With r2SCAN molecular dynamics, we obtain for the recoil ejection of Hf from the surface of fluorine-modified reconstructed m-HfO$_2$(001), with O replaced by 2 F (0.9 per 100 Å²) (kick along the outward normal to the Hf atom, which has 5 Hf-O and 1 Hf-F bonds to the surface and lies 1.20 Å below the highest atom, 1.06 nm² cell at 0 K, one trajectory after a recoil of 18.36 eV, the departing fragment being the kicked atoms with any ligands that hung on them, less any that have broken away) a kinetic energy of the departing fragment along the normal (at 115.26 fs) of 2.73 eV, a kinetic energy of the departing fragment along the normal (at 145.26 fs) of 2.29 eV, a kinetic energy of the departing fragment along the normal (at 180.13 fs) of 1.48 eV and a kinetic energy of the departing fragment along the normal (at 219.9 fs) of 1.40 eV.